Simulation summary

Ba-doped monoclinic ZrO2 (P21/c) with Ba on 6.25% of cation sites and charge-compensating vacancies on 3.12% of O sites, epitaxial constraint: polar phase (001), biaxial strain +2%, orientation of lowest energy for this phase, 1 SQS, Zr30Ba2O62 by DFT-r2SCAN (remark: not checked against measurements) -> energy relative to the polar Pca21 film -35.8 meV per formula unit
complexation reaction [RuO(OH)4] + H3PO4 ⇌ [RuO2(H2PO4)(OH)(H2O)] + H2O in aqueous medium, ligand, in any protonation state: phosphate by r2SCAN-D4/SMD//B3LYP-D4 with no outer waters (remark: not checked against measurements, and ωB97M-V/SMD's mean absolute error on binding constants is 9.3 log units; a closed shell was kept, though an open one is lower) -> log10 of the equilibrium constant at 25 °C -2.9
amorphous indium gallium oxide with an atomic In:Ga ratio of 1:5, O atom (bonded to 1 In and 2 Ga at 1.89 to 2.18 Å), no defects, quench #4 by DFT-r2SCAN (remark: such values missed their lab check; a learned potential made the glass) -> quadrupole coupling C_Q of ¹⁷O 5.08 MHz, field-gradient asymmetry η 0.59
charge-compensated Y/Si co-doped polar orthorhombic ZrO2 (Pca2_1) with Y on 12.5% and Si on 6.25% of cation sites and vacancies on 3.12% of O sites, zero stress, single Zr26Y4Si2O62 SQS, single domain, axis 1 ∥ long axis, axis 3 ∥ P (fluorite reference) by DFT (LDA) (remark: not checked against measurements; the polar phase is strongly distorted) -> elastic constant C44 57 GPa, elastic constant C55 59 GPa, elastic constant C66 79 GPa
monoclinic gallia, lithium–calcium complex (LiGa–CaGa), charge-state-specific ground-state geometry by DFT-HSE06 (remark: the supercell may bias an open shell's anisotropy; not checked against measurements) -> transition level above the valence band top at a hydrostatic volume change of -1.5% (0/-1) 1.609 eV, transition level above the valence band top at a hydrostatic volume change of +1.5% (0/-1) 1.697 eV, transition level above the valence band top at -2% biaxial strain in the (001) plane (0/-1) 1.668 eV, transition level above the valence band top at +2% biaxial strain in the (001) plane (0/-1) 1.598 eV, transition level above the valence band top at -1% strain under uniaxial stress along [100] (0/-1) 1.643 eV, transition level above the valence band top at +1% strain under uniaxial stress along [100] (0/-1) 1.661 eV
NiSi (MnP-type), (111) twin boundary, As on Si site, A = 1.14 nm² per solute by RPBE (remark: not checked against measurements; the cut leaves faces that lie above the crystal's plain ones) -> Rice-Wang change in the work of separation per solute atom (negative if embrittling) (solute left where the cleavage finds it) -0.83 eV
InGaZnO4, recoiling O atom, layered, Ga/Zn-ordered structure, axes b < a < c, bonded to 3 In and 1 Zn, 182-atom cell at 0 K, kicked about 3° off [-100], 30° from pointing at a bonded neighbour, on a line that passes 1.1 Å from the In atom 1.9 Å ahead, one trajectory after a recoil of 17.2 eV by RPBE on r2SCAN geometries (remark: not checked against measurements; may be off, as a trajectory didn't conserve energy well; may depend on the k-points and the cell's size) -> potential energy over the perfect crystal's (at the trajectory's highest frame) 12.76 eV
pristine Ta(110), ordered monolayer of the alcohol C10H5F17O (R-OH → RO* + ½ H2, R = 1H,1H,2H,2H-perfluorodecyl), coverage 2.61 molecules nm⁻², 1 per surface cell by rev-vdW-DF2 (remark: this kind of calculation missed its lab check) -> monolayer thickness (from the uncoated surface's top atom to the molecules', not counting H) 11.1 Å
amorphous In-Ga oxide (In:Ga = 1:1), In atom (neighbours O at 2.08, 2.15, 2.16, 2.22 and 2.44 Å; H at 1.82 Å; nearest metal Ga at 3.03 Å; 1.82 Å from the defect) at an O vacancy holding one H (charge -1; as H on metal; the missing O was bonded to 3 In and 1 Ga; nearest metals In at 1.6 Å, Ga at 1.7 Å, In at 2.4 Å, In at 2.4 Å and Ga at 3.6 Å) by LAK on r2SCAN geometries (remark: such values missed their lab check, which had only other elements; a learned potential made the glass; metals trap two of the electrons, and in HSE06 such forms are almost never as stable as charge +1) -> quadrupole coupling C_Q of ¹¹⁵In -294 MHz, field-gradient asymmetry η 0.59
reaction Ti(N(CH3)2)Cl2* → Ti(N(CH3)2)Cl* + Cl* on Si-terminated C49-TiSi2(021) (axes a < c < b) by harmonic transition-state theory on optB88-vdW//rev-vdW-DF2 (remark: the same calculation in rev-vdW-DF2 missed its lab check on barriers) -> log10 of the forward rate constant in s⁻¹ (200 °C) 9.8, log10 of the forward rate constant in s⁻¹ (300 °C) 10.2, log10 of the forward rate constant in s⁻¹ (400 °C) 10.4, log10 of the backward rate constant in s⁻¹ (300 °C, per site at unit coverages) 6.8
thermal ALD of Ni2Al3 on Al-terminated Ni2Al3(10-11) from Ni(tmeda)Cl2, then AlH3(N(CH3)3), doses: 10 Pa for 2 s then 100 Pa for 10 s, with 5 s purges, tmeda: tetramethylethylenediamine by a mean-field microkinetic model on rev-vdW-DF2 (worse than guessing on published processes) (remark: this model missed its lab check; the precursor already loosens a ligand as it lands; the model has no sink for the precursor's carbon, so any that stays limits growth; some by-products' volatility is assumed; by-products leave only because the model's crowding weakens their binding; the cycles deposit an excess of the co-reactant's metal, off the film's composition, with solid AlN favoured; the amount may depend on the film's assumed reach; the co-reactant alone keeps depositing its own metal) -> net Al growth per cycle (100 °C) 4700 atoms/nm², net Ni growth per cycle (100 °C) 6.3 atoms/nm²
β-Si3N4(0001) facet functionalized with F at 6.0/nm² and NH at 6.0/nm², ligand transfer F* + SiHCl(CH3)2 → Cl* + SiHF(CH3)2, which hands Cl to a top Si atom (originally bonded to 3 N and 1 F), cell area 1.50 nm² by HSE06-D3(BJ)//r2SCAN+rVV10 (remark: r2SCAN+rVV10 missed its lab check on barriers) -> activation barrier (from the adsorbed state) 2.33 eV, transition-state energy (relative to the separated reactants) 1.74 eV, reverse barrier (from the adsorbed products) 2.05 eV, overall barrier (largest rise from any state to a later one, desorption included) 2.33 eV
siloxane-reconstructed bare α-quartz SiO2(0001) after addition of HCl at 0.7 nm⁻², recoil ejection of SiCl from the surface, SiCl with 3 Si-O bonds to the surface given a translational kick straight out along the normal, its Si starting 1.94 Å under the highest atom, in a 1.44 nm² cell at 0 K by r2SCAN molecular dynamics (remark: not checked against measurements) -> outward kinetic energy left to the SiCl once it has escaped (estimated after a recoil of 43.15 eV) 22.74 eV, outward kinetic energy left to the SiCl once it has escaped (estimated after a recoil of 53.72 eV) 34.56 eV
Si:Mn (Fd-3m, [Mn] = 3.9×10²⁰ cm⁻³, 0.781% of Si sites), neutral dopants arranged periodically, fixed undoped r2SCAN cell, without spin-orbit interaction by DFT-r2SCAN (remark: not checked against measurements; the valence band edge is ill-defined) -> mean energy of the minority-spin Mn d level in the conduction band (above the valence band edge) 1.65 eV, bottom of the minority-spin Mn d level in the conduction band (above the valence band edge) 1.24 eV, top of the minority-spin Mn d level in the conduction band (above the valence band edge) 2.34 eV, filling of the minority-spin Mn d level in the conduction band 0.0 %, share on Mn of the minority-spin Mn d level in the conduction band 41 %
(110)-oriented silicon with hydrogen surface termination outside the reaction site, band of the rock of GeH3 bonded to Ge (2 modes per cell) at the reacting site after the step GeH4(g) → GeH3* + H* (at two bonded surface atoms (bare Ge and bare Ge)), simulation cell of 1.3 nm² by DFT-PBEsol (remark: not checked against measurements; the product may have lower forms) -> infrared intensity (per cell, field normal to the surface) 1.2 km/mol
pristine Cu(111), surface Cu atom (bonded to 9 Cu, and to C of the adsorbate; level with the adsorbate-free surface's top heavy atom; one of 5 alike) beside the adsorbed product of the step CCTBA → CO* + C11H10Co2O5* (CCTBA dissociates at its Co-C bond), at a coverage of 1.14/nm² by r2SCAN+rVV10 (remark: the product may have lower forms) -> shortest bond length Cu-Cu 2.49 Å, longest bond length Cu-Cu 2.53 Å, bond length Cu-C (to the adsorbate) 2.01 Å